| Crystal | Space group | System | Functional | Result |
|---|---|---|---|---|
| m-lanthanum orthovanadate | - | chromium substitutional on vanadium, at the chemical potential limit most favorable to the defect | r2SCAN with HSE06 band edges | E_f(q = +1, EF = E_VBM) -2.87 eV; E_f(q = 0, EF = E_VBM) 0.03 eV; E_f(q = -1, EF = E_VBM) 3.48 eV |
| HgCaP2O7 | P-1, no. 2 | - | r²SCAN | size of the Hg NMR quadrupolar coupling CQ 147 MHz; highest Hg NQR frequency 81.3 MHz |
| EuCo2Al9 | P6/mmm | - | r2SCAN+U | asymptotic Curie temperature -9.9 K |
| AuCu2F6 | C2/c, no. 15 | - | r2SCAN+U | main component Vzz of the EFG tensor at Au -2.38 ×10²¹ V/m²; EFG asymmetry (Au) 0.81 |
| Zn2Ir3Hf | Cmmm, no. 65 | - | r²SCAN | main component Vzz of the EFG tensor at Hf -2.29 ×10²¹ V/m²; size of the Hf NMR quadrupolar coupling CQ 186 MHz; highest Hf NQR frequency 36.6 MHz |
| Co8Al | I4/mmm | - | r2SCAN+SOC | aluminum orbital moment m_orb for S ∥ c -0.002 μ_B; orbital magnetic moment of aluminum with spins along the a axis -0.002 μ_B |
| 4H-carborundum | - | copper interstitial | r2SCAN with HSE06 band edges | ε(+/0) − Ev 3.09 eV |
| AlFeMnSi | I-4m2, no. 119 | - | r2SCAN+SOC | manganese orbital moment m_orb for S ∥ c 0.018 μ_B; iron orbital moment m_orb for S ∥ c 0.046 μ_B; orbital magnetic moment of manganese with spins along the a axis 0.021 μ_B; orbital magnetic moment of iron with spins along the a axis 0.049 μ_B |
| AlCaPO | Pmc21, no. 26 | - | r²SCAN | h⁺ polaron eff. mass 1.7 m_0 |
| LaMg2ZnP3 | P63/mmc | - | r²SCAN | αh 0.966; hole-polaron binding energy Eb 30 meV; h⁺ polaron eff. mass 0.73 m_0 |
| β-Cu2V2O7 | C2/c | at 300 K | r²SCAN | 100 × τ_4ph⁻¹/τ_total⁻¹ for heat-carrying modes 14; coherences' conductivity κC as a percentage of total lattice thermal conductivity 19 |
| Hg5Te4Se | R3m, no. 160 | - | HSE06+SOC | undoped electrical conductivity over relaxation time along the c axis at 300 K 0.36 ×10¹⁸ per Ω m s; undoped electrical conductivity over relaxation time along the c axis at 600 K 1.1 ×10¹⁸ per Ω m s; undoped electrical conductivity over relaxation time along the c axis at 900 K 2.0 ×10¹⁸ per Ω m s |